compound, symmetry, case, theory, specific surface energy [J/m2]
orthorhombic NbZrP(210) slab, #62, -, DFT-r2SCAN, 2.00
SrAcIn, P63/mmc, (0001) surface, DFT-r2SCAN, 0.68